DFT results

Task: estimate the LDA result for Ga6AlP2As5 (R3m, #160) (+2% uniaxial strain along [0001]).
Answer: m_e* 0.05 mₑ

Task: estimate the LDA result for WMoS3Se (P3m1, #156).
Answer: calculated direct band gap 1.215 eV